DFT results

Within optB88-vdW, Bi2F2SbTa (P-6m2) is found to have a density of states within about 0.2 eV of the Fermi level of 0.408 states/eV per atom.
Within vdW-DF2, Bi2NiRu (P-3m1) (+0.8% biaxial strain in the (0001) plane) is found to have a density of states within about 0.2 eV of the Fermi level of 0.935 states/eV per atom, an energy relative to the unstrained cell of 1.033 meV/atom and a mean in-plane stress, positive in tension of 0.782 GPa.
Within RPBE, CuTi (P-6m2) is found to have a density of states within about 0.2 eV of the Fermi level of 1.246 states/eV per atom and a mean Fermi velocity of 2.618 10⁵ m/s.
Within PBE+D3(BJ), WZrS3Se (P3m1) (remark: doubtful) is found to have a density of states within about 0.2 eV of the Fermi level of 0.233 states/eV per atom.
Within PW91, B2 nickel monoaluminide (Pm-3m) (+1% uniaxial strain along [111]) is found to have a density of states within about 0.2 eV of the Fermi level of 0.423 states/eV per atom, a mean Fermi velocity of 6.968 10⁵ m/s, an energy relative to the unstrained cell of 1.024 meV/atom and a uniaxial stress, positive in tension of 2.687 GPa.
W2N (ditungsten nitride) (I4_1/amd) was studied in DFT (PBE), where its density of states within about 0.2 eV of the Fermi level equals 0.570 states/eV per atom.
CrB (chromium monoboride) (Cmcm) was studied in DFT (PBEsol), where its density of states within about 0.2 eV of the Fermi level equals 0.669 states/eV per atom and its mean Fermi velocity equals 3.396 10⁵ m/s.
L10 FeNi (+1% uniaxial strain along [100]) was studied in TPSS, where its density of states within about 0.2 eV of the Fermi level equals 0.609 states/eV per atom, its mean Fermi velocity equals 4.880 10⁵ m/s, its spin polarisation near the Fermi level equals -39.96 % and its largest spin moment on one atom equals 2.597 μB. As measured, unstrained Fe0.5Ni0.5 (alloy, Fm-3m) has an ordered moment of 2.54 μB (single crystal, for Fe, 300 K, disordered, neutron scattering).
Al6CoCu2 (I4/mmm) (at 3 GPa) was studied in PW91, where its density of states within about 0.2 eV of the Fermi level equals 0.417 states/eV per atom.
CGaSiV (P3m1) was studied in revTPSS, where its density of states within about 0.2 eV of the Fermi level equals 0.579 states/eV per atom, its mean Fermi velocity equals 2.950 10⁵ m/s, its spin polarisation near the Fermi level equals 42.49 % and its largest spin moment on one atom equals 0.492 μB.
Within DFT-LDA, ordered Sn0.625Ge0.125Si0.25 (Cm) is found to have a density of states within about 0.2 eV of the Fermi level of 0.047 states/eV per atom.
Within DFT (PBEsol), Mn2Te3 (R-3) is found to have a density of states within about 0.2 eV of the Fermi level of 0.753 states/eV per atom and a largest spin moment on one atom of 2.522 μB.
A two-dimensional structure of NbS8Sn3 (+1% biaxial strain in its plane) was studied in DFT (PBE), where its density of states within about 0.2 eV of the Fermi level equals 0.365 states/eV per atom, its energy relative to the unstrained cell equals 1.850 meV/atom and its mean in-plane stress, positive in tension equals 0.802 N/m.
Within LAK, hexagonal close-packed magnesium is found to have a density of states within about 0.2 eV of the Fermi level of 0.364 states/eV per atom.
Within DFT-LDA, Al5Ta3W2 (P4/mmm) (on the lattice of Ta3W2Ru5) is found to have a density of states within about 0.2 eV of the Fermi level of 0.796 states/eV per atom.
Within WC, GeSiTaTi (Pmmm) (+2.25% biaxial strain in the (001) plane) is found to have a density of states within about 0.2 eV of the Fermi level of 0.491 states/eV per atom.
Within DFT (PBEsol), antiperovskite Fe3NRh (Pm-3m) is found to have a density of states within about 0.2 eV of the Fermi level of 0.962 states/eV per atom, a spin polarisation near the Fermi level of -21.43 % and a largest spin moment on one atom of 2.295 μB.
L10 GaTi was studied in DFT (PBE), where its density of states within about 0.2 eV of the Fermi level equals 0.737 states/eV per atom and its mean Fermi velocity equals 4.109 10⁵ m/s.
Within revTPSS, NiPd (R-3m) (+1.5% biaxial strain in the (0001) plane, other dimensions held) is found to have a density of states within about 0.2 eV of the Fermi level of 1.287 states/eV per atom, a mean Fermi velocity of 3.110 10⁵ m/s, a spin polarisation near the Fermi level of -73.66 % and a largest spin moment on one atom of 0.824 μB.
In3Lu2Sn3 (Pmm2) was studied in WC, where its density of states within about 0.2 eV of the Fermi level equals 0.513 states/eV per atom.
NbRu (Cmmm) was studied in PBE+SOC, where its density of states within about 0.2 eV of the Fermi level equals 1.287 states/eV per atom, its mean Fermi velocity equals 4.444 10⁵ m/s and its energy relative to the CsCl type structure equals 91.55 meV/atom.
Within LDA (VWN), β-brass (CuZn) (Pm-3m) is found to have a density of states within about 0.2 eV of the Fermi level of 0.244 states/eV per atom.
PtSiV (F-43m) was studied in DFT (PBEsol), where its density of states within about 0.2 eV of the Fermi level equals 0.850 states/eV per atom, its mean Fermi velocity equals 3.533 10⁵ m/s, its spin polarisation near the Fermi level equals 58.68 %, its shear modulus (Hill average) equals 45.09 GPa, its Young's modulus (Hill average) equals 124.9 GPa and its elastic constant C11 equals 265.7 GPa.
ordered Hf0.5Zr0.5C (R-3m) (+1.12% shear strain between [1-100] and [11-20]) was studied in DFT (PBE), where its density of states within about 0.2 eV of the Fermi level equals 0.147 states/eV per atom, its energy relative to the unstrained cell equals 0.882 meV/atom and its shear stress equals 1.953 GPa.
CMoNNb (P4/mmm) was studied in rev-vdW-DF2, where its density of states within about 0.2 eV of the Fermi level equals 0.650 states/eV per atom and its mean Fermi velocity equals 5.140 10⁵ m/s.
B2 TiPt (Pm-3m) was studied in DFT (PBE), where its density of states within about 0.2 eV of the Fermi level equals 1.465 states/eV per atom and its mean Fermi velocity equals 3.782 10⁵ m/s.
Within vdW-DF-cx, ordered TiS1.5Se0.5 (P3m1) is found to have a density of states within about 0.2 eV of the Fermi level of 0.203 states/eV per atom.
HfLiZr2 (Pmm2) (at 4.5 GPa) was studied in DFT (PBE), where its density of states within about 0.2 eV of the Fermi level equals 1.135 states/eV per atom.
delta-tungsten mononitride was studied in DFT (PBE), where its density of states within about 0.2 eV of the Fermi level equals 0.515 states/eV per atom and its mean Fermi velocity equals 7.066 10⁵ m/s.
Within DFT (PBE), CN2Ta2W (Amm2) (+3% uniaxial strain along [010], other dimensions held) is found to have a density of states within about 0.2 eV of the Fermi level of 0.154 states/eV per atom, an energy relative to the unstrained cell of 16.36 meV/atom and a uniaxial stress, positive in tension of 14.94 GPa.
Ta2Ir (I4/mcm) was studied in DFT (PBEsol), where its density of states within about 0.2 eV of the Fermi level equals 0.855 states/eV per atom.
NbPtS2Se2 (P-6m2) was studied in rev-vdW-DF2, where its density of states within about 0.2 eV of the Fermi level equals 0.697 states/eV per atom.